With DFT-r2SCAN, we obtain for a neutral Ge vacancy defect (Vac_Ge) (site 6 of 6) in Ge6 S1 Se4 Te1 in No. 1 (24-atom supercell, elemental reference states) (remark: doubtful: it relaxed to a cell whose proportions differ from the given one's by over 8%) a defect formation enthalpy ΔHf of 0.13 eV.
Calculations on a neutral Ta-on-Hf antisite (Ta_Hf) in C6 Hf1 Ta5 in No. 164 (48-atom supercell, elemental reference states) with DFT-HSE06 (remark: doubtful: it includes the strain energy of another functional's geometry) yield a defect formation enthalpy ΔHf of 0.80 eV.
With optB86b-vdW, we obtain for Nb substituting for Al (15-fold site) in Fe3Al2Si3 in P-1 (1 in 8) a total magnetic moment per cell of 1.952 μB and a maximum site-projected spin moment of 0.408 μB.
Calculations on the (001) surface of Zr2N in I41/amd (11.9 Å film) with DFT-HSE06 yield a calculated band gap Eg of 0.00 eV.
Calculations on BaMnP2S8 in P-3 with DFT-PBEsol yield a maximum site-projected spin moment of 2.495 μB.
With PET-OMat-S+D3(BJ) (machine-learned potential), we obtain for Hg1 Mg1 Se2 Te2 Zn2 in No. 5 an isotropic shear modulus μ (Hill approximation) of 17.89 GPa, a VRH Young's modulus of 47.70 GPa, a maximum phonon frequency at Γ (simulation cell) of 306.8 1/cm, an alloy formation enthalpy from the I-42m parent compounds MgHgZn2Se4 and MgHgZn2Te4 of 6.424 meV/atom, a Voigt-Reuss-Hill Poisson ratio ν_VRH of 0.333 and a longitudinal acoustic velocity (polycrystalline average) of 3.534 km/s.
With DFT-HSE06, we obtain for Fe1 Pt1 Sb2 Zr2 in No. 122 a calculated largest gap near EF of 1.540 eV and a calculated occupied-unoccupied gap of 1.540 eV.
With r²SCAN-L, we obtain for Rh3 Sc2 Ti1 in No. 123 a mean density of states in a window of roughly ±0.2 eV centred on EF of 0.727 states/eV per atom.
Calculations on Mg3Cd5S6Se2 in Cm with HSEsol yield a calculated largest gap near EF of 2.322 eV and a calculated occupied-unoccupied gap of 2.322 eV.
Calculations on a neutral Nb-on-Ti antisite in Ti2NbSi2 in P4/mbm (30-atom cell, from the pure elements) with DFT-HSE06 (remark: doubtful: it includes the strain energy of another functional's geometry) yield a defect formation enthalpy ΔHf of -0.02 eV.
With PET-MAD-S 1.6 (machine-learned potential), we obtain for Pb substituting for Ti in Ti4O5 in I4/m (1 in 16) a ΔE_sub of 5.66 eV.
With AM05, we obtain for Au1 Br2 K2 Rb1 in No. 44 (remark: doubtful: it includes the strain energy of another functional's geometry) an alloy formation enthalpy from the Immm parent compounds Rb3AuBr2 and K3AuBr2 of 3.043 meV/atom.
Calculations on a neutral Sb vacancy defect (Vac_Sb) (site 5 of 5) in As2 Ga1 In6 Sb5 in No. 8 (simulation box of 42 atoms) with DFT-r2SCAN yield an average outward displacement of the defect's nearest neighbors of -0.402 angstrom and a displacement d_max of the most displaced host atom of 0.592 angstrom.
Calculations on the (0 1 0) face of Sc3 Si1 Te2 in No. 12 (6.0 Å thick film) with DFT-PBEsol yield a WF of 3.79 eV.
With DFT (LDA), we obtain for the (0 1 0) face of Al1 Nb5 in No. 65 (6.8 Å thick film) a calculated band gap Eg of 0.00 eV.
Calculations on the (1 0 1) face of Pt4 Rh1 Ta5 in No. 123 (11.1 Å thick film) with DFT-HSE06 (remark: doubtful: it includes the strain energy of another functional's geometry) yield an E_surf of 3.00 J/m².
Calculations on the (10-10) surface of Y3RhIn2Al3 in P-62m (6.2 Å film) with DFT-r2SCAN (remark: doubtful) yield a mean density of states in a window of roughly ±0.2 eV centred on EF of 0.898 states/eV per atom.
Calculations on the (100) surface of KSnBr3 in Cmcm (8.6 Å film) with DFT (LDA) yield a valence band maximum below the vacuum level of 5.36 eV.
Calculations on Pt3 S2 Se2 Te2 in No. 8 with r²SCAN+rVV10 yield a mean density of states in a window of roughly ±0.4 eV centred on EF of 0.250 states/eV per atom.
With N12, we obtain for ThZn4 in I4/mmm a mean density of states in a window of roughly ±0.4 eV centred on EF of 0.598 states/eV per atom.
With TASK, we obtain for a neutral B vacancy (site 1 of 4) in InB4N4P in R3m (40-atom cell) a mean density of states in a window of roughly ±0.4 eV centred on EF of 0.135 states/eV per atom.
Calculations on ordered Sn0.6Si0.2Ge0.2 in No. 44 with DFT-r2SCAN yield a crystallographic density Dx of 5.221 g/cc, a mean nearest-neighbour distance of 2.589 angstrom, an a-axis lattice constant of 4.339 angstrom, a b of 21.90 angstrom, a c-axis lattice parameter of 6.115 angstrom and an average bond length from Si to its 4 closest atoms of 2.512 angstrom.
With DFT-PBEsol, we obtain for the (1 0 1) face of Br2 Cl4 Cs2 Ge1 in No. 139 (11.9 Å thick film) a CBM depth below vacuum of 4.53 eV.
With MS-PBEl, we obtain for In6HgTe4 in P-1 (remark: doubtful: it includes the strain energy of another functional's geometry) an E_form of -0.16 eV per atom.